Within SevenNet-0 (machine-learned potential), ordered Hf₀.₅Zr₀.₅SnO₄ in P1̄ (1/1 SL) is found to have a volume of 13 Å3/atom.

Al2 Nb1 Ru4 Ti1 in P4/mmm (2/2 SL) was studied in revPBE (remark: doubtful: it includes the strain energy of another functional's geometry), where its enthalpy of formation equals -0.6 eV atom⁻¹.